First-principles data

When the gas-phase reaction Rh2Cl2(CO)4 → Rh2Cl2(CO)3 + CO is calculated with a collision-limit estimate on ωB97M-V//PBE0-D3(BJ) with Lindemann falloff (remark: not checked against measurements), the log10 of an upper bound on the rate constant in s⁻¹ (300 °C, in 100 Pa of N2) is 1.3.
We ran rev-vdW-DF2//r2SCAN+rVV10 on H2O adsorbed on a full inhibitor layer of butanal (bound by butanal + H* → C4H9O*; 3.0 per nm²) on hydroxylated m-ZrO2(-111) with 4.5 bridging OH/nm² (surface cell area 1.33 nm²) (remark: r2SCAN+rVV10 missed its lab check on layers' densities and losses) and found that its molecular adsorption energy (negative if bound) is -1.17 eV.
We ran DFT-PBEsol on wurtzite-structure AlN with an overall cation-site In fraction of 16.7% and the dopants filling adjacent cation layers along c in turn (relaxed lattice, Al40In8N48 simulation cell, single ferroelectric domain) (remark: the same calculation in r2SCAN+rVV10 missed its lab check) and found that its piezoelectric constant d33 is 5.4 pm/V, its piezoelectric constant d31 is -2.5 pm/V, its piezoelectric constant d15 is -4.4 pm/V and its piezoelectric constant d33,f of a clamped film (along c) is 3.92 pm/V.
We ran transition-state theory on r2SCAN+rVV10 on chlorotrimethylsilane adsorbed on amorphous HfO2 with 6.7 OH/nm² (in-plane cell area 1.19 nm², pressure of the gas 10 Pa) (remark: not checked against measurements; one patch of a glass that a learned potential made) and found that its log10 of the equilibrium fractional coverage by the intact molecule, ignoring reactions (250 °C) is -4.8.
When polar orthorhombic ZrO2 (space group 29) with a cation-site Ti fraction of 6.25% (on a (111) polar-phase template at +1% epitaxial strain, in its own energetically favored orientation, one Zr30Ti2O64 quasirandom configuration) is calculated with DFT (r2SCAN) (remark: not checked against measurements), the shortest edge of the pseudocubic cell is 5.067 Å, the middle edge of the pseudocubic cell is 5.095 Å and the longest edge of the pseudocubic cell is 5.322 Å.
We ran r2SCAN ΔSCF on Al on Ga's site next to interstitial F in InGaZnO4 (P2/m) (Ga and Zn ordered in rows, charge -1, atom: O with 1 Ga at 1.81 Å, 1 Al at 1.90 Å, 2 Zn at 2.18 Å and 1 F at 2.27 Å, 1.9 Å from the defect) (remark: such values missed their lab check) and found that its core-level O 1s binding-energy shift (relative to the same site in the perfect crystal) is -1.04 eV, its core-level O 1s binding-energy shift (relative to the mean over O's sites in the perfect crystal) is -0.77 eV, its initial-state part of the O 1s shift (relative to the same site in the perfect crystal) is -1.23 eV and its final-state (screening) part of the O 1s shift (relative to the same site in the perfect crystal) is 0.19 eV.
When gaseous BH2(OSiMe3) (name: (trimethylsiloxy)borane) is calculated with binary-encounter-Bethe (BEB) theory on Hartree-Fock orbitals with an ωB97M-V threshold (remark: not checked against measurements), the electron-impact ionization rate coefficient (Maxwellian electrons, kT = 2 eV) is 2e-16 m³/s, the electron-impact ionization rate coefficient (Maxwellian electrons, kT = 3 eV) is 2e-15 m³/s, the electron-impact ionization rate coefficient (Maxwellian electrons, kT = 5 eV) is 1.6e-14 m³/s and the electron-impact ionization rate coefficient (Maxwellian electrons, kT = 10 eV) is 9.5e-14 m³/s.
We ran transition-state theory on rev-vdW-DF2//r2SCAN+rVV10 on the reaction HfCp(NMe2)3 → C11H22HfN3* + H* (by C-H scission; HfCp(NMe2)3 = (cyclopentadienyl)tris(dimethylamido)hafnium) at a full inhibitor layer of (dimethylamino)trimethylsilane (bound by SiMe3(NMe2) → SiC5H14N* + ½ H2; 2.0 per nm²), less one molecule per cell, on clean tungsten (110) surface (in-plane cell area 1.48 nm², pressure of the gas 10 Pa) (remark: not checked against measurements; an unconfirmed saddle; with estimated vibrations) and found that its log10 of the net rate per site in s⁻¹, ignoring competing reactions (150 °C) is 2.5, its log10 of the net rate per site in s⁻¹, ignoring competing reactions (250 °C) is 3.2 and its log10 of the net rate per site in s⁻¹, ignoring competing reactions (350 °C) is 1.6.
When the reaction Ru(Me-amd)2(CO)2* → Ru(CH3NC(CH3)NCH2)(Me-amd)(CO)2* + H* on Ru(10-15) (Me-amd: N,N'-dimethylacetamidinate) is calculated with harmonic transition-state theory on optB88-vdW//rev-vdW-DF2 (remark: the same calculation in rev-vdW-DF2 missed its lab check on barriers; DFT didn't follow the whole path), the log10 of the forward rate constant in s⁻¹ (200 °C) is 5.8, the log10 of the forward rate constant in s⁻¹ (300 °C) is 7.1, the log10 of the forward rate constant in s⁻¹ (400 °C) is 8.1, the log10 of the backward rate constant in s⁻¹ (300 °C, per site at unit coverages) is 2.7 and the log10 of the reaction probability per collision from the gas (300 °C) is 0.0.
When the aqueous cleavage of the Si-O bond of Si(OH)3-OAs(OH)2 (a cluster model of arsenic-doped oxide) by F⁻ (explicit solvation by 3 further H2O, 1 mol dm⁻³ etchant, by an associative mechanism) is calculated with r2SCAN-D4/SMD//B3LYP-D4 (remark: this method missed its lab check), the Gibbs energy of the reactant complex relative to the separated reactants (25 °C) is -0.7 kJ/mol, the Gibbs energy of the first transition state relative to the separated reactants (Si-F forms, 25 °C) is 33.3 kJ/mol, the Gibbs energy of the intermediate relative to the separated reactants (adduct, 25 °C) is 19.5 kJ/mol, the Gibbs energy of the second transition state relative to the separated reactants (Si-O breaks, 25 °C) is 30.7 kJ/mol and the Gibbs energy of the product complex relative to the separated reactants (25 °C) is 7.3 kJ/mol.
We ran harmonic transition-state theory on rev-vdW-DF2 on the reaction Mo(NH3)(OH)* → Mo(NH2)(OH)* + H* on Mo/N-terminated β-Mo2N(001) (remark: this method missed its lab check on barriers) and found that its log10 of the forward rate constant in s⁻¹ (200 °C) is 8.0, its log10 of the forward rate constant in s⁻¹ (300 °C) is 8.8 and its log10 of the forward rate constant in s⁻¹ (400 °C) is 9.3.
When the Si-Ge oxidation reaction of SiH(GeH3)2-GeH3 (a molecular model of SiGe) with aqueous peroxyacetic acid (multistep oxidation in 1 M etchant with 3 extra explicit solvent waters) is calculated with r2SCAN-D4/SMD//B3LYP-D4 (remark: this method missed its lab check; ωB97M-V's barriers for Ge and SiGe are far above those from measured etch rates), the Gibbs energy barrier at 25 °C (largest rise from the reactants or any minimum reached first) is 83.9 kJ/mol and the log10 of the Eyring rate per bond in s⁻¹ (25 °C, 1 mol/L of etchant) is -1.9.
When the 12 O atoms (those within 4 Å of the defect) at an O vacancy (charge +2; the missing O was bonded to 2 In and 1 Ga; nearest metals In at 2.3 Å, Ga at 2.4 Å, In at 2.4 Å, In at 2.7 Å and Ga at 3.5 Å) in amorphous In-Ga-Zn oxide (In:Ga:Zn = 2:1:1) is calculated with DFT (r2SCAN) (remark: not checked against measurements; a learned potential made the glass; includes a lasting rearrangement of the glass; without the cell's charged background, about 0.2 eV higher per unit of positive charge), the mean initial-state O 1s binding-energy shift (relative to the same atoms without the defect) is 0.13 eV.
We ran r2SCAN+rVV10 on SnCl4 on β-Si3N4(0001) with surface coverages of 6.0 NH2/nm² and 6.0 NH/nm² (molecularly adsorbed at 0.67 per nm²) and found that its net Bader charge on the adsorbate is -0.25 e and its vacuum level shift on adsorption is 1.44 eV.
We ran hybrid DFT (HSE06) on Mg on Zn's site next to a vacancy of Zn in wurtzite ZnO (P63mc) (charge 0, spin 1, about C1 symmetry, nucleus: O with 3 Zn at 2.01 Å, with the most spin) and found that its isotropic ¹⁷O hyperfine coupling a is -27.4 MHz, its axial ¹⁷O hyperfine coupling b (A∥ = a + 2b) is -62.3 MHz, its quadrupole coupling eQVzz/h of ¹⁷O is -13.1 MHz, its field-gradient asymmetry η is 0.01, its net spin on the atom (in its Voronoi cell) is 0.849 electrons and its net s spin on the atom (in its PAW sphere) is 0.013 electrons.
We ran DFT (r2SCAN) on Ti_Ir at the Σ5 (310)[001] STGB of CsCl-type IrAl (substitutional at the most compressed Ir site, one solute per 0.85 nm²) (remark: not checked against measurements) and found that its segregation energy from a substitutional site in bulk IrAl (negative if bound) is 0.10 eV.